Simulation summary

According to PBE+D3(BJ), SnSSe (space group P-3m1) (-2.4% (0001) biaxial strain) (remark: without LO-TO splitting) has an ω_max(Γ) of 337 cm-1.

According to LDA, rock-salt ZrN (space group Fm-3m) (+3% biaxial strain in the (001) plane) (remark: without LO-TO splitting) has an ω_max(Γ) of 535 cm-1.